## OH-terminated α-cristobalite SiO₂(101), 4.9 single SiOH/nm², reaction O-Ni(C5H5)* + NH3 → O-Ni(NH2)* + CpH (co-reactant's ligand exchange; following O-H* + NiCp2 → O-Ni(C5H5)* + CpH; the grafted Ni is bonded to one O of the surface), surface cell area 1.63 nm²
transition-state theory on RPBE//r2SCAN+rVV10 results
remark: r2SCAN+rVV10 missed its lab check on barriers
log10 k (s⁻¹) for barrier crossing from the adsorbed state, 300 °C: -5.8
log10 k (s⁻¹) for barrier crossing from the adsorbed state, 400 °C: -3.1